When Ga4PSb3 in P-43m is calculated with PET-OMat-S (machine-learned potential), the G_Hill is 30.81 GPa, the E_VRH is 76.62 GPa, the C11 is 78.45 GPa, the C12 is 35.44 GPa, the C44 is 39.20 GPa and the VRH Poisson's ratio is 0.243.